InGaZnO<sub>4</sub> with an amorphous structure, reaction Zn-O + CH3OH → Zn-OCH3 + H-O of one molecule with one Zn-O bond, for one 1.97 Å Zn–O bond chosen for a low-energy transition state, attacked Zn bonded to 4 O, leaving O bonded to 2 Zn and 2 In at 84°, 113° and 166° to that bond / r2SCAN+rVV10 (remark: this method missed its lab check on reaction energies; a learned potential made the glass; other bonds change too; the search is unsure in glasses with a metal) / ΔG<sub>rxn</sub> (25 °C, each gas at 1 bar): 1.10 eV / ΔG<sub>rxn</sub> (400 °C, each gas at 1 bar): 1.86 eV / ΔG<sub>rxn</sub> (900 °C, each gas at 1 bar): 2.84 eV
oxygen interstitial (O_i) in a-In-Ga-Zn-O with In:Ga:Zn = 3:1:1, mean over sites, E<sub>F</sub> = E<sub>c</sub>, versus ½O<sub>2</sub> / HSE06 (remark: a learned potential made the glass; not checked against measurements, and a related check on crystals missed) / formation energy of the defect in the -2 charge state: -0.46 eV
initially bare Cu(110), then modified (added Cl: 5.6 per nm²), recoil ejection of Cl from the surface, kick along the outward normal to the Cl atom, which has 2 Cl-Cu bonds to the surface and is outermost, 0.72 nm² cell at 0 K / PBEsol on r2SCAN geometries (remark: the same calculation in r2SCAN missed its lab check on differences between elements' cohesive energies) / energy cost of removing a neutral chlorine atom with all atomic positions fixed: 3.85 eV
HF adsorbate on Si-terminated TaSi<sub>2</sub>(10-12) bearing 19.6 F atoms nm⁻², supercell area of 1.53 nm² / r2SCAN+rVV10//rev-vdW-DF2 (remark: the same calculation in rev-vdW-DF2 missed its lab check on clean surfaces; the surface itself rearranges; the layer rearranges into a lower form than its reference; the layer has a lower arrangement that the search missed; may include a further rebuilding of the surface) / binding energy to the surface (negative if bound): -0.77 eV
isolated Cu adatom on Rh(111) covered with 0.25 ML of O / PBEsol (remark: the added element's arrangement is assumed) / nearest-neighbor Rh distance at the saddle point of the minimum-barrier hop: 2.42 Å / vertical distance above the clean surface's outermost atom at the saddle of the minimum-barrier hop: 0.68 Å / Bader charge at the saddle point of the lowest-barrier hop: 0.26 e / magnitude of the adatom's Hirshfeld magnetic moment (spin only) at the easiest hop's transition state: 0.00 μB
the aqueous cleavage of the Si-Si bond of SiH2(SiH3)-SiH3 (a cluster model of silicon) by HF2⁻, 2 further explicit waters, etchant at 1 mol/L, associative path / r2SCAN-D4/SMD//B3LYP-D4 (remark: this method missed its lab check) / Gibbs free energy of the reactant complex relative to the separated reactants at 25 °C: 28.5 kJ/mol / ΔG of TS1 for Si-F bond formation at 25 °C with respect to the separate reactants: 69.9 kJ/mol / Gibbs free energy of the first intermediate (adduct) relative to the separated reactants at 25 °C: 64.0 kJ/mol / Gibbs free energy of the second intermediate (bond cleaved, new group on the central atom) relative to the separated reactants at 25 °C: 97.8 kJ/mol / G<sub>rel</sub> of TS3 (forming Si···O bond, 2 H transfers, zero at separated reactants, 25 °C): 97.7 kJ/mol / ΔG(separated reactants → product complex) at 25 °C: -53.6 kJ/mol
γ-InSe (R3m) with 6.25 at.% of the In sublattice occupied by Sn (1.1×10^21 cm^-3), bulk, neutral dopants in a periodic supercell, site with 3 Se and 1 In neighbors above the layer midplane (along z), pristine r2SCAN+rVV10 lattice constants, 3m site symmetry, SOC neglected / TASK on r2SCAN+rVV10 geometries (remark: not checked against measurements; another form is close in energy, and other methods may prefer it; its carriers are neither clearly free nor bound) / energy shift of the top of the valence band on doping, with the cores of the host atoms lined up: -0.043 eV / Bloch spectral weight of the VB edge: 98 % / VBM weight on Sn: 1.3 % / VBM spin splitting (minority − majority): 0.014 eV
quartz-type GeO<sub>2</sub>, F<sub>O</sub>-H<sub>i</sub> pair, charge +1, spin 1/2, about C1 symmetry, nucleus: Ge with 3 O at 1.76 to 1.94 Å, part of the defect and with the most spin / r2SCAN on HSE06 geometries (remark: this charge is never the stable one; the isotropic part lacks core polarization) / isotropic component of the germanium-73 hyperfine tensor: -833 MHz / uniaxial part (A∥ − A<sub>iso</sub>)/2 of the Ge-73 hyperfine tensor: -16.1 MHz